Computed values

Q: What does DD-r2SCAN give for F on C's site next to interstitial F in 4H-SiC [P63mc] (on the quasi-cubic site of C, net spin 0 μB at charge +2 and 1 μB at charge +1)?
A: The mass-weighted structural difference ΔQ = (Σ mi ΔR_i²)^½ between charge states +2 and +1 is 0.51 amu^½ Å and the maximum atomic displacement between charge states +2 and +1 is 0.04 angstrom.

Q: What does HISS give for W on Hf's site next to a vacancy of O in monoclinic HfO2 [P21/c] (on the O site with 4 Hf neighbours at a mean 2.20 Å, net spin 1 μB at charge +1 and 2 μB at charge 0)?
A: The mass-weighted structural difference ΔQ = (Σ mi ΔR_i²)^½ between charge states +1 and 0 is 2.01 amu^½ Å and the maximum atomic displacement between charge states +1 and 0 is 0.09 angstrom.

Q: What does DD-r2SCAN give for Hf substituting for Al (HfAl) in wurtzite aluminum nitride (net magnetization 1 μB (q = 0), 2 μB (q = -1)) (remark: the spin is unsure)?
A: The mass-weighted structural difference ΔQ = (Σ mi ΔR_i²)^½ between charge states 0 and -1 is 2.44 amu^½ Å and the maximum atomic displacement between charge states 0 and -1 is 0.15 angstrom.

Q: What does DD-r2SCAN give for an As-vacancy complex (AsGe–VGe) in germanium-I (net magnetization 1 μB (q = -2), 0 μB (q = -3)) (remark: less sure for a partly filled level; depends on the cell's size)?
A: The mass-weighted structural difference ΔQ = (Σ mi ΔR_i²)^½ between charge states -2 and -3 is 1.50 amu^½ Å and the maximum atomic displacement between charge states -2 and -3 is 0.06 angstrom.

Task: estimate the r2SCAN meta-GGA result for the Zn-vacancy pair (ZnGa–VGa) in IGZO [P2/m] (ordered-cation model, N↑ − N↓ equivalent to 3 μB at q = +1 and 2 μB at q = 0, q = +1 not in its lowest-energy configuration but a metastable one) (remark: the same atoms are lower as another defect; one charge would lose its carrier to a band).
Answer: mass-weighted structural difference ΔQ = (Σ mi ΔR_i²)^½ between charge states +1 and 0 3.88 amu^½ Å and maximum atomic displacement between charge states +1 and 0 0.70 angstrom

Q: What does r2SCAN meta-GGA give for Fe at an interstitial site (Fe_i) in alpha-alumina (net magnetization 2 μB (q = +4), 1 μB (q = +3)) (remark: an unsure charge correction; one charge would lose its carrier to a band)?
A: The mass-weighted structural difference ΔQ = (Σ mi ΔR_i²)^½ between charge states +4 and +3 is 0.92 amu^½ Å and the maximum atomic displacement between charge states +4 and +3 is 0.06 angstrom.

Task: estimate the HSE06 hybrid DFT result for interstitial hydrogen close to the interface between pseudomorphic In0.5Ga0.5P and GaAs(001) (4.2 Å into GaAs from interface 1, bonded to 1 As + 1 Ga at charge +1 and to 1 Ga at charge -1) (remark: one site in one model; a metastable level; this method missed its lab check; includes rebonding).
Answer: mass-weighted atomic displacement on charge capture or emission, ΔQ (0/-1) 9.7 amu^½ Å

Q: What does HSE06 hybrid DFT give for nitrogen vacancy near the a-Al2O3/a-Si3N4 interface (within a-Si3N4, 5.2 Å beyond interface 2, first shell of 3 Si) (remark: one site in one model; the defect moves or rebonds away from this site; its rebonding leaves an atom further out short of a bond; not converged with the cell's size; this method missed its lab check; includes rebonding)?
A: The mass-weighted atomic displacement on charge capture or emission, ΔQ (+3/-1) is 15.9 amu^½ Å.

Task: estimate the HSE06 hybrid DFT result for As substituting for O (AsO) in monoclinic zirconia (at the O site with 3 Zr neighbors (average distance 2.09 Å), spin moment 1 μB in the +2 charge state and 0 μB in the +1 charge state) (remark: it has rearranged away from the named sites; one charge is never the lowest (negative U)).
Answer: mass-weighted structural difference ΔQ = (Σ mi ΔR_i²)^½ between charge states +2 and +1 3.97 amu^½ Å and maximum atomic displacement between charge states +2 and +1 0.34 angstrom

Q: What does r2SCAN meta-GGA give for Cu substituting for Si (CuSi) in zinc-blende Si0.5Ge0.5 [F-43m] (chemically ordered alloy, total spin moment of 0 μ_B in the -1 charge state and 1 μ_B in the -2 charge state) (remark: the spin is unsure)?
A: The mass-weighted structural difference ΔQ = (Σ mi ΔR_i²)^½ between charge states -1 and -2 is 1.48 amu^½ Å and the maximum atomic displacement between charge states -1 and -2 is 0.06 angstrom.

Q: What does DD-r2SCAN give for Ag on Ti's site in tetragonal SrTiO3 [I4/mcm] (net spin 1 μB at charge 0 and 2 μB at charge -1) (remark: one charge is never the lowest (negative U); depends on the cell's size; may include a distortion of the host itself)?
A: The mass-weighted structural difference ΔQ = (Σ mi ΔR_i²)^½ between charge states 0 and -1 is 1.98 amu^½ Å and the maximum atomic displacement between charge states 0 and -1 is 0.14 angstrom.

Q: What does r2SCAN meta-GGA give for the Ge-N pair (Ge_Si–N_i) in diamond cubic silicon (spin-polarized, total moment 1 μB at charge state 0 and 0 μB at charge state -1, not the lowest-energy structure but a metastable one at charge state -1) (remark: one charge would lose its carrier to a band)?
A: The mass-weighted structural difference ΔQ = (Σ mi ΔR_i²)^½ between charge states 0 and -1 is 2.10 amu^½ Å and the maximum atomic displacement between charge states 0 and -1 is 0.27 angstrom.

Q: What does r2SCAN meta-GGA give for Fe on Ga's site next to Zn on Ga's site in wurtzite GaN [P63mc] (net spin 4 μB at charge 0 and 5 μB at charge -1, in a metastable form at charge 0)?
A: The mass-weighted structural difference ΔQ = (Σ mi ΔR_i²)^½ between charge states 0 and -1 is 1.02 amu^½ Å and the maximum atomic displacement between charge states 0 and -1 is 0.08 angstrom.

Task: estimate the HSE06 hybrid DFT result for La substituting for Zr (LaZr) in ordered Hf0.5Zr0.5O2 [Pc] (net magnetization 3 μB (q = +2), 2 μB (q = +1)) (remark: the same atoms are lower as another defect; the spin is unsure).
Answer: mass-weighted structural difference ΔQ = (Σ mi ΔR_i²)^½ between charge states +2 and +1 3.15 amu^½ Å and maximum atomic displacement between charge states +2 and +1 0.26 angstrom

Q: What does HSE06 hybrid DFT give for Ag substituting for Si (AgSi) in alpha-quartz silica (net magnetization 0 μB (q = -1), 1 μB (q = -2))?
A: The mass-weighted structural difference ΔQ = (Σ mi ΔR_i²)^½ between charge states -1 and -2 is 9.07 amu^½ Å and the maximum atomic displacement between charge states -1 and -2 is 0.60 angstrom.

Task: estimate the HSE06 hybrid DFT result for Ga at the Si site near the SiO2-on-Al0.25Ga0.75N polar-face interfaces (Al0.25Ga0.75N(0001) metal face/a-SiO2 interface 1, 1.8 Å into the SiO2, at a site bonded to 4 O) (remark: one site in one model; involves a charge at which the stack's own anions bond to each other; this method missed its lab check; includes rebonding).
Answer: mass-weighted atomic displacement on charge capture or emission, ΔQ (+1/0) 5.0 amu^½ Å